## HfNb$_{3}$N$_{4}$ [Pm$\bar{3}$m]
RPBE results
remark: doubtful: the cell and its end members may not have kept one structure
mixing energy relative to HfN and NbN in the Fm$\bar{3}$m structure: -6.239 meV/atom

## SrCu$_{2}$O$_{2}$ [I4$_{1}$/amd], nitrogen incorporated on the oxygen sublattice, doped with 12.5% nitrogen
r2SCAN results
calculated maximum gap around the Fermi energy: 1.702 eV
calculated E$_{gap}$ (HOMO-LUMO): 0.105 eV
experimental value: undoped SrCu2O2 (tetragonal, I41/amd): band gap = 3.3 eV (direct)

## BaZn$_{2}$As$_{2}$ [Pnma], (010) surface plane, 8.4 Å thick film
LDA results
specific surface energy: 0.75 J/m2

## TaMoS3Se [P3m1]
optB88-vdW results
remark: doubtful
DOS within ~0.4 eV of E$_{F}$: 0.346 states/eV per atom

## ordered Ta$_{0.6}$Nb$_{0.4}$C [Immm], (010) surface plane, 6.7 Å thick film
PBE results
remark: doubtful: it includes the strain energy of another functional's geometry
specific surface energy: 1.52 J/m2

## Sn$_{2}$CGe [P3m1], (11$\bar{2}$0) surface plane, 5.9 Å thick film
LDA results
remark: doubtful
DOS within ~0.2 eV of E$_{F}$: 0.235 states/eV per atom

## HgZn$_{2}$SeTe$_{2}$ [P3m1]
PW91 results
calculated band-gap energy: 0.00 eV

## Hf2Ta3C5 [C2/m], neutral Hf vacancy, 30-atom cell
PBEsol results
DOS within ~0.4 eV of E$_{F}$: 0.237 states/eV per atom

## Hf$_{2}$ZrS$_{2}$Se$_{2}$Te$_{2}$ [C2]
rVV10 results
mean atomic volume: 27.5 Å³ per atom

## rhombohedral MoS$_{2}$, two-dimensional (2D) nanosheet, 2-layer-thick film
r²SCAN+rVV10 results
remark: doubtful
electron affinity χ: 4.33 eV
experimental value: MoS2 (P63/mmc): electron affinity = 4 eV

## CdZnSeTe [R3m], (11$\bar{2}$0) surface plane, 19.7 Å thick film
LDA results
electron affinity χ: 4.76 eV

## Au$_{5}$Sb [R32], neutral interstitial nitrogen atom, 24-atom supercell
r²SCAN+D4 results
DOS within ~0.4 eV of E$_{F}$: 0.297 states/eV per atom

## YB$_{4}$ [P4/mbm], (100) surface plane, 3.5 Å thick film
LDA results
DOS within ~0.2 eV of E$_{F}$: 0.359 states/eV per atom

## VW$_{2}$CN$_{2}$ [Amm2], (010) surface plane, 8.5 Å thick film
PBEsol results
mean NN distance: 2.075 Å
separation of the film's two opposite outermost atomic planes: 7.006 Å
shortest interatomic distance: 1.961 Å

## RuNiGeSi [P2$_{1}$]
r2SCAN results
shortest interatomic distance: 2.384 Å

## InGaSe2 [P3m1], sheet, 2 layers
PBE+D3(BJ) results
E$_{vac}$ − E$_{VBM}$: 5.65 eV

## NiPdPt4Ge3 [Pm]
r2SCAN results
DOS within ~0.4 eV of E$_{F}$: 0.264 states/eV per atom

## Cd2HgSeTe2 [P3m1], (11-20) surface, 9.0 Å film
HSE06 results
calculated band-gap energy: 1.76 eV

## CsRbPtCl$_{6}$ [F$\bar{4}$3m], (110) surface plane, 11.0 Å thick film
PBEsol results
remark: doubtful: it includes the strain energy of another functional's geometry
specific surface energy: 0.16 J/m2

## Ga$_{2}$Ge$_{2}$O$_{7}$ [C2/c], (001) surface plane, 9.3 Å thick film
SevenNet-l3i5 (machine-learned potential) results
specific surface energy: 0.84 J/m2

## TaNbW3 [I4mm], (110) surface, 6.8 Å film
PBE results
mean NN distance: 2.721 Å
separation of the film's two opposite outermost atomic planes: 4.589 Å
shortest interatomic distance: 2.648 Å

## BiTaS$_{4}$ [Cm], two-dimensional (2D) nanosheet, 2-layer-thick film
PBE results
remark: doubtful: the cells may differ in a second way, such as a distortion that only some of them made, so their differences needn't come from the stated change
E$_{vac}$ − E$_{F}$: 6.17 eV

## FePd [R$\bar{3}$m], (11$\bar{2}$0) surface plane, 6.7 Å thick film
PBEsol results
net magnetic moment μ: 1.68 μB per atom

## YSc$_{2}$InN$_{4}$ [I4/mmm], neutral vacant yttrium site, 32-atom supercell
HSE06 results
calculated maximum gap around the Fermi energy: 0.657 eV
calculated E$_{gap}$ (HOMO-LUMO): 0.000 eV
M$_{tot}$ per cell: 3 μB
maximum site-projected spin moment: 0.360 μB

## ordered Al$_{0.5}$Ga$_{0.5}$Sb [P$\bar{4}$m2]
r2SCAN results
mean atomic volume: 29.2 Å³ per atom

## Li$_{2}$SnN$_{2}$ [P$\bar{3}$m1], (10$\bar{1}$1) surface plane, 7.5 Å thick film
PBE+D3(BJ) results
remark: doubtful: it includes the strain energy of another functional's geometry
specific surface energy: 1.79 J/m2

## ZrPtSi [Pnma], (001) surface plane, 7.6 Å thick film
PBE results
specific surface energy: 2.26 J/m2

## face-centered cubic Cu, (111) surface plane, 12.6 Å thick film
PBE results
mean NN distance: 2.563 Å
separation of the film's two opposite outermost atomic planes: 10.45 Å
shortest interatomic distance: 2.561 Å

## TaNbAl6 [C2/m], (010) surface, 9.6 Å film
r2SCAN results
remark: doubtful: it includes the strain energy of another functional's geometry
specific surface energy: 2.17 J/m2

## CuI [P3m1], sheet, 2 layers
PBE+D3(BJ) results
cleavage energy: 0.34 J/m2

## rutile VO$_{2}$, (001) surface plane, 5.6 Å thick film
PBE+U results
maximum site-projected spin moment: 1.041 μB

## Zr, thin (0001)-oriented layer, thickness of about 13 Å, with substitution of the outermost Zr by Sc
PBEsol results
DOS within ~0.2 eV of E$_{F}$: 1.239 states/eV per atom